We ran PBEsol on 2H-CuAlO₂ (-2% biaxial strain in the (0001) plane) (remark: doubtful) and found that its direction-averaged in-plane stress σ_ip (positive for tension) is -7.585 GPa. When GeSiO₄ (I4̄) (+2.4% biaxial strain in the (110) plane) is calculated with rigid-ion Morse (force field) (remark: doubtful), the direction-averaged in-plane stress σ_ip (positive for tension) is 2.420 GPa. We ran PBE on In₃Sb (Pmm2) (-2.4% biaxial strain in the (100) plane) and found that its direction-averaged in-plane stress σ_ip (positive for tension) is -1.945 GPa. When Ga₄TeSeS₂ (P3m1) (-3.6% biaxial strain in the (0001) plane) is calculated with PBE+D3(BJ), the direction-averaged in-plane stress σ_ip (positive for tension) is -4.662 GPa. When SnGeSe4 (P2/m) (+3% biaxial strain in the (100) plane, other dimensions held) is calculated with PBE+D3(BJ), the direction-averaged in-plane stress σ_ip (positive for tension) is 3.720 GPa. We ran PBE on AuCuSn8 (C222) (-0.5% biaxial strain in the (001) plane) (remark: doubtful) and found that its direction-averaged in-plane stress σ_ip (positive for tension) is -0.565 GPa. When Mg₃ZnO₄ (R3̄m) (-0.75% biaxial strain in the (10-10) plane) is calculated with PBEsol (remark: doubtful), the direction-averaged in-plane stress σ_ip (positive for tension) is -2.611 GPa. When In₂Ga₂AlSb₅ (Imm2) (-3% biaxial strain in the (001) plane) is calculated with PBE, the direction-averaged in-plane stress σ_ip (positive for tension) is -2.227 GPa. When TiSiO4 (C2) (+2% biaxial strain in the (001) plane, other dimensions held) is calculated with PBEsol, the direction-averaged in-plane stress σ_ip (positive for tension) is 4.849 GPa. When RbAlO2 (Fd-3m) (-1.5% biaxial strain in the (110) plane) is calculated with PBE, the direction-averaged in-plane stress σ_ip (positive for tension) is -3.006 GPa. When chalcopyrite CuBS₂ (-0.5% biaxial strain in the (001) plane) is calculated with PBEsol (remark: doubtful), the direction-averaged in-plane stress σ_ip (positive for tension) is -1.140 GPa. We ran PBE on Ba₂ZrTiO₆ (P4/mmm) (+2% biaxial strain in the (001) plane) and found that its direction-averaged in-plane stress σ_ip (positive for tension) is 5.764 GPa.